HSE gives a substitutional Ag impurity at the Cd site (Ag_Cd) (site 3 of 5) in ZnCd5S5Te in P3m1 (on 1 of 20 sublattice sites) a computed max. energy gap near EF of 1.190 eV and a computed energy gap between occupied and unoccupied states of 0.000 eV.

GGA-PBEsol predicts that a (110)-oriented surface of PtMgAs in F-43m (t_film = 10.7 Å) has a specific surface energy of 0.95 J/m2.

r²SCAN predicts that TiNaCs2F6 in Fm-3m has a DOS near EF (about ±0.4 eV) of 0.420 states/eV per atom, a spin polarisation of the electronic states near the Fermi level of 100 % and a largest single-site spin moment (m_max) of 0.905 Bohr magnetons.

r²SCAN gives a neutral In monovacancy (V_In) (site 1 of 3) in In8RhSc2 in P4/mmm (33-atom cell, μi = μi(pure element)) (remark: doubtful: it includes the strain energy of another functional's geometry) a ΔEf of 0.50 eV.